DFT results

At the ωB97M-V//ωB97X-D3(BJ) level, the gas-phase dissociation Ti(NCO)(NMe2)3⁺ → Ti(NMe2)3⁺ + NCO (remark: not checked against measurements) shows a fragmentation energy at 0 K of 3.19 eV.

At the ωB97M-V//ωB97X-D3(BJ) level, the gas-phase dissociation As(OH)(OiPr)2⁺ → As(OiPr)2⁺ + OH (remark: not checked against measurements) shows a fragmentation energy at 0 K of 1.55 eV.

At the ωB97M-V//ωB97X-D3(BJ) level, the gas-phase dissociation Nb(tBu)F4⁺ → Nb(tBu)F3 + F⁺ (remark: not checked against measurements; the ion is at best metastable) shows a fragmentation energy at 0 K of 14.02 eV.

At the ωB97M-V//ωB97X-D3(BJ) level, the gas-phase dissociation La(NH2)(NEtMe)2⁻ → La(NEtMe)2 + NH2⁻ (remark: not checked against measurements) shows a fragmentation energy at 0 K of 3.67 eV.

At the ωB97M-V//ωB97X-D3(BJ) level, the gas-phase dissociation Pd(OH)(Me-amd)⁻ → Pd(OH)⁻ + Me-amd (Me-amd: N,N'-dimethylacetamidinato) (remark: not checked against measurements) shows a fragmentation energy at 0 K of 2.84 eV.

According to ωB97M-V//ωB97X-D3(BJ), the gas-phase dissociation NbF4(NHtBu)⁺ → NbF4⁺ + NHtBu (remark: not checked against measurements; the ion is at best metastable) has a fragmentation energy at 0 K of 2.52 eV.

According to ωB97M-V//ωB97X-D3(BJ), bond cleavage in gaseous AsH$_2$(NiPr$_2$)⁻ yielding AsH(NiPr$_2$)⁻ and a neutral H atom (remark: not checked against measurements; the ion is at best metastable) has a fragmentation energy at 0 K of 1.24 eV.

According to ωB97M-V//ωB97X-D3(BJ), the gas-phase dissociation SnCl(NMe2)2⁺ → SnCl(NMe2) + NMe2⁺ (rearranged) (remark: not checked against measurements; a ground state's spin is unsure; the ion is at best metastable) has a fragmentation energy at 0 K of -0.56 eV.

According to ωB97M-V//ωB97X-D3(BJ), the fragmentation of gas-phase Mn(CF$_3$)(CO)$_4$⁺ to CO⁺ and neutral Mn(CF$_3$)(CO)$_3$ (remark: not checked against measurements; far from the other functionals; a ground state's spin is unsure) has a fragmentation energy at 0 K of 7.30 eV.

At the ωB97M-V//ωB97X-D3(BJ) level, the gas-phase dissociation SiBr(NMe2)⁺ → SiBr + NMe2⁺ (rearranged) (remark: not checked against measurements) shows a fragmentation energy at 0 K of 1.27 eV.

According to ωB97M-V//ωB97X-D3(BJ), the gas-phase dissociation GeCl3(SMe)⁺ → GeCl3 + SMe⁺ (rearranged) (remark: not checked against measurements) has a fragmentation energy at 0 K of 1.49 eV.

At the ωB97M-V//ωB97X-D3(BJ) level, the gas-phase dissociation Co(NH2)(cod)⁺ → Co(cod)⁺ + NH2 (cod: 1,5-cyclooctadiene) (remark: not checked against measurements) shows a fragmentation energy at 0 K of 2.54 eV.

According to ωB97M-V//ωB97X-D3(BJ), the gas-phase dissociation Se(NHMe)(NEtMe)⁺ → Se(NEtMe)⁺ + NHMe (remark: not checked against measurements; the ion is at best metastable) has a fragmentation energy at 0 K of 2.39 eV.

According to ωB97M-V//ωB97X-D3(BJ), the gas-phase dissociation YCl2(NMe2)⁺ → YCl(NMe2)⁺ + Cl (remark: not checked against measurements) has a fragmentation energy at 0 K of 3.27 eV.

According to ωB97M-V//ωB97X-D3(BJ), the gas-phase dissociation V(OH)(OEt)3⁺ → V(OEt)3⁺ + OH (remark: not checked against measurements) has a fragmentation energy at 0 K of 3.38 eV.

At the ωB97M-V//ωB97X-D3(BJ) level, the gas-phase dissociation AsMe2(OiPr)⁺ → AsMe2 + OiPr⁺ (rearranged) (remark: not checked against measurements) shows a fragmentation energy at 0 K of 0.68 eV.

At the ωB97M-V//ωB97X-D3(BJ) level, the gas-phase dissociation Nb(tBu)Cl4⁺ (in loosely held pieces) → NbCl4 + tBu⁺ (remark: not checked against measurements) shows a fragmentation energy at 0 K of 0.38 eV.

At the ωB97M-V//ωB97X-D3(BJ) level, the gas-phase dissociation MnCp(CO)(N2)⁻ → Mn(CO)(N2) + Cp⁻ (remark: not checked against measurements; spin-contaminated) shows a fragmentation energy at 0 K of 2.58 eV.

According to ωB97M-V//ωB97X-D3(BJ), the gas-phase dissociation Ni(vtms)(CO)3⁺ → Ni(CO)3 + SiMe3(vinyl)⁺ (vtms: vinyltrimethylsilane) (remark: not checked against measurements; the double hybrid and the other functionals disagree) has a fragmentation energy at 0 K of 2.85 eV.

At the ωB97M-V//ωB97X-D3(BJ) level, the gas-phase dissociation Pt(CO)2(PMe3)⁺ → Pt(CO)2 + PMe3⁺ (remark: not checked against measurements) shows a fragmentation energy at 0 K of 2.27 eV.

According to ωB97M-V//ωB97X-D3(BJ), the gas-phase dissociation NbCl5(OMe2)⁺ → NbCl4(OMe2)⁺ + Cl (remark: not checked against measurements) has a fragmentation energy at 0 K of 0.63 eV.

At the ωB97M-V//ωB97X-D3(BJ) level, the gas-phase dissociation Ni(OH)(dmamp)⁺ → Ni(dmamp)⁺ + OH (dmamp: 1-dimethylamino-2-methyl-2-propoxo) (remark: not checked against measurements) shows a fragmentation energy at 0 K of 2.44 eV.

At the ωB97M-V//ωB97X-D3(BJ) level, the gas-phase dissociation YCl3(PMe3)⁻ → YCl2(PMe3)⁻ (as loosely held pieces) + Cl (remark: not checked against measurements; a ground state's spin is unsure) shows a fragmentation energy at 0 K of 5.59 eV.

At the ωB97M-V//ωB97X-D3(BJ) level, the fragmentation of gas-phase Co(CF$_3$)(CO)$_3$⁺ to CF$_3$⁺ and neutral Co(CO)$_3$ (remark: not checked against measurements; the double hybrid and the other functionals disagree) shows a fragmentation energy at 0 K of 3.36 eV.

At the ωB97M-V//ωB97X-D3(BJ) level, the dissociation of Fe(CO)$_4$(N$_2$)⁺ into Fe(CO)$_4$⁺ and N$_2$ in the gas phase (remark: not checked against measurements; far from the other functionals; the double hybrid and the other functionals disagree; a ground state's spin is unsure) shows a fragmentation energy at 0 K of 0.42 eV.

At the ωB97M-V//ωB97X-D3(BJ) level, the gas-phase dissociation Co(EtCp)(OH)⁺ → Co(OH)⁺ + EtCp (remark: not checked against measurements; a ground state's spin is unsure) shows a fragmentation energy at 0 K of 3.74 eV.

According to ωB97M-V//ωB97X-D3(BJ), the gas-phase dissociation IrCp(NCMe)⁻ → IrCp⁻ + MeCN (NCMe: acetonitrile) (remark: not checked against measurements; the ion may have a lower form) has a fragmentation energy at 0 K of 2.44 eV.

According to ωB97M-V//ωB97X-D3(BJ), the gas-phase dissociation SeH(NHtBu)⁻ (in loosely held pieces) → Se(NHtBu)⁻ + H (remark: not checked against measurements) has a fragmentation energy at 0 K of 1.73 eV.

According to ωB97M-V//ωB97X-D3(BJ), the gas-phase dissociation MgCp2(OH2)⁺ → MgCp2 + H2O⁺ (remark: not checked against measurements) has a fragmentation energy at 0 K of 5.45 eV.

According to ωB97M-V//ωB97X-D3(BJ), the gas-phase dissociation AlMe2(hmds)⁺ → AlMe(hmds) + CH3⁺ (hmds: bis(trimethylsilyl)amido) (remark: not checked against measurements) has a fragmentation energy at 0 K of 5.52 eV.

According to ωB97M-V//ωB97X-D3(BJ), the gas-phase dissociation V(OH)(OEt)3⁻ → V(OEt)3⁻ + OH (remark: not checked against measurements) has a fragmentation energy at 0 K of 4.49 eV.